We ran transition-state theory on optB88-vdW//r2SCAN+rVV10 (no better than guessing on published processes) on the initial uptake of tricarbonyl(trimethylenemethane)ruthenium after the inhibitor benzotriazole (100 Pa; a layer with a one-molecule gap in each cell wherever it stays) on clean TiN(100) vs. amorphous Si3N4 (4.3 NH2/nm², 4.3 NH/nm²) (under 10 Pa of precursor) (remark: r2SCAN+rVV10 missed its lab check on sticking probabilities; first steps on ideal surfaces, not a film's selectivity; one patch of a glass that a learned potential made; the limits are for a further step that takes 1 s or no time; the slab has a lower form; this approach missed its lab check on selectivity; uptake on Si3N4 is rough; uptake on TiN(100) is rough) and found that its lower-bound estimate of the decadic logarithm of the uptake-rate ratio of TiN(100) to Si3N4 at 150 °C is -27.7, its lower-bound estimate of the decadic logarithm of the uptake-rate ratio of TiN(100) to Si3N4 at 250 °C is -23.2, its lower-bound estimate of the decadic logarithm of the uptake-rate ratio of TiN(100) to Si3N4 at 350 °C is -21.4, its upper bound on log10(r_TiN(100)/r_Si3N4) at 150 °C is -22.8, its upper bound on log10(r_TiN(100)/r_Si3N4) at 250 °C is -19.3 and its upper bound on log10(r_TiN(100)/r_Si3N4) at 350 °C is -16.2.